Computed values

InGaZnO4 (amorphous, quench rate = 3 K/ps), O atom (bonded to 2 In and 1 Ga; 2.95 Å from the defect) at an O vacancy (charge +2; the missing O was bonded to 1 In, 2 Ga and 1 Zn; nearest metals In at 2.2 Å, Zn at 2.4 Å, Ga at 2.5 Å, Ga at 2.8 Å and In at 3.1 Å) / LAK on r²SCAN geometries (remark: such values missed their lab check; a learned potential made the glass) / ¹⁷O quadrupolar coupling constant C_Q 2.61 MHz